Computed values

We ran r²SCAN on the (001) Ca8Sr4Ba surface (C2/m, #12) (16.4 Å film) and found that its electronic DOS in a window of about ±0.2 eV centered on the Fermi energy is 1.217 states/eV per atom.
When a neutral cobalt-on-iridium antisite defect in Co3IrSi2 (Pmc21, #26) (24-atom cell) is calculated with GGA-PBEsol, the electronic DOS in a window of about ±0.4 eV centered on the Fermi energy is 0.929 states/eV per atom, the spin polarisation near the Fermi level is -9.48 %, the total spin moment ms of the cell is 4.565 Bohr magnetons and the maximum atom-resolved spin moment is 0.619 Bohr magnetons.